DFT results

Q: What does r2SCAN+rVV10 give for MgBeCd2Te4 [#8]?
A: The me* is 0.14 m_e.

Q: What does vdW-DF-C09 give for HfPt2S3Se3 [#8]?
A: The me* is 0.43 m_e.

Task: estimate the r2SCAN+D3(BJ) result for a sheet of ordered GaSe0.5S0.5 [#10] (2L).
Answer: me* 0.22 m_e

Task: estimate the HSE12s result for CrSeI [#11] (remark: doubtful).
Answer: me* 0.54 m_e

Task: estimate the DFT-LDA result for Li2ZnSiS2Te2 [#5].
Answer: me* 0.31 m_e

Task: estimate the r²SCAN result for Cs2Zn2STe2 [#12].
Answer: me* 0.36 m_e

Task: estimate the PBEsol+D3(BJ) result for CsRbHCl [#160].
Answer: me* 0.49 m_e

Q: What does r2SCAN+D3(BJ) give for a sheet of InBiS [#12] (2L)?
A: The me* is 0.19 m_e.

Task: estimate the DFT-LDA result for K2Mg2CuAgSe4 [#2].
Answer: me* 0.33 m_e

Task: estimate the r²SCAN result for Cd3ZnSTe2Se [#6].
Answer: me* 0.09 m_e

Task: estimate the rVV10 result for Bi2SSeI2 [Pm].
Answer: me* 0.23 m_e

Task: estimate the r²SCAN result for NaCuC2 [#123].
Answer: me* 0.34 m_e

Task: estimate the HLE17 result for Mg2CdHgTe2Se2 [#1].
Answer: me* 0.19 m_e

Task: estimate the r2SCAN+D3(BJ) result for a sheet of BiSBr [#11] (1-layer slab).
Answer: me* 0.30 m_e

Q: What does GGA-PBEsol give for SbVO4 [#88]?
A: The me* is 0.86 m_e.

Q: What does HISS give for a sheet of CrS2 [R3m] (4 layers)?
A: The me* is 0.50 m_e.